Computed values

| compound | symmetry | method | vibrational free energy (50 K) [meV/atom] | vibrational free energy (100 K) [meV/atom] | vibrational free energy (200 K) [meV/atom] | vibrational free energy (298 K) [meV/atom] | vibrational free energy (600 K) [meV/atom] | vibrational free energy (1000 K) [meV/atom] |
|---|---|---|---|---|---|---|---|---|
| UCl3·6H2O | #13 | r2SCAN+rVV10 | 189 | 187 | 177 | 162 | 88 | -53 |
| Cs2CaH4 | I4/mmm | r²SCAN | 78 | 74 | 58 | 35 | -67 | -256 |
| Hg1 Rb6 S4 | #186 | r2SCAN+rVV10 | 19 | 11 | -19 | -61 | -233 | -521 |
| GeP2S6 | R3 | r2SCAN+rVV10 | 50 | 48 | 34 | 12 | -95 | -294 |
| higher manganese silicide Mn4Si7 | - | r²SCAN | 59 | 58 | 50 | 35 | -51 | -222 |
| Cs2 Mn1 Se4 Ti1 | #70 | r2SCAN+rVV10 | 22 | 14 | -16 | -56 | -225 | -508 |
| Ca1 Nb2 O11 P2 | #15 | r²SCAN | 85 | 84 | 76 | 62 | -14 | -168 |
| Li6 O11 Sr3 Ta2 | #51 | r²SCAN | 65 | 64 | 56 | 40 | -46 | -214 |
| Ag1 As2 In3 S2 | #115 | r2SCAN+rVV10 | 28 | 22 | -2 | -37 | -186 | -443 |
| La2AgGaS5 | Cmc21 | r²SCAN | 32 | 27 | 7 | -24 | -161 | -402 |
| Sr2AlGeP | P21/m | r2SCAN+rVV10 | 31 | 27 | 6 | -26 | -165 | -408 |
| Ir1 K3 Li1 O4 | #15 | r²SCAN | 53 | 49 | 35 | 11 | -100 | -303 |
| I2 Sr2 Te1 | #164 | r2SCAN+rVV10 | 14 | 5 | -28 | -74 | -258 | -563 |
| As1 Cs2 Rb1 | #194 | r2SCAN+rVV10 | 8 | -6 | -48 | -103 | -317 | -660 |
| As3 Cs1 Zn4 | #123 | r²SCAN | 21 | 14 | -13 | -52 | -215 | -490 |
| monoclinic sodium yttrium chloride | #14 | r2SCAN+rVV10 | 26 | 21 | -2 | -36 | -184 | -440 |
| Ca2Nb2O7 | C2/m | r²SCAN | 66 | 65 | 55 | 37 | -53 | -227 |
| Cd2 Cu1 Ga1 S4 | #8 | r²SCAN | 34 | 29 | 9 | -22 | -157 | -396 |
| BaZnMnTe3 | Cmcm | r2SCAN+rVV10 | 17 | 9 | -22 | -64 | -240 | -532 |
| Co4 Cu1 Ga1 Se8 | #216 | r²SCAN | 36 | 33 | 18 | -8 | -129 | -348 |
| Ruddlesden-Popper distrontium iridium tetroxide | - | r²SCAN | 51 | 49 | 35 | 13 | -94 | -293 |
| LiZnSb | F-43m | r²SCAN | 32 | 27 | 7 | -24 | -162 | -403 |
| theta-tantalum mononitride | - | r²SCAN | 71 | 70 | 63 | 49 | -29 | -188 |
| Ba1 Ge2 O7 Ti1 | #5 | r²SCAN | 70 | 68 | 59 | 42 | -45 | -214 |
| Ag2 Ga1 In1 Te4 | #82 | r2SCAN+rVV10 | 18 | 10 | -21 | -63 | -237 | -528 |
| Ir1 S1 Si1 | #14 | r²SCAN | 53 | 51 | 41 | 22 | -75 | -261 |
| MgCuP | Pnma | r²SCAN | 38 | 35 | 20 | -6 | -125 | -343 |
| gamma-PdCl2 | P21/c | r2SCAN+rVV10 | 36 | 32 | 13 | -15 | -145 | -375 |
| ZnFeSi2O6 | C2/c | r2SCAN+U | 86 | 85 | 77 | 63 | -12 | -163 |
| terlinguaite (Hg2OCl) | - | r²SCAN | 31 | 24 | -1 | -37 | -189 | -450 |
| Ir1 O5 V1 | #15 | r²SCAN | 76 | 74 | 66 | 51 | -30 | -191 |
| BaH2TeO2F4 | Pmn21 | r²SCAN | 100 | 97 | 85 | 64 | -34 | -215 |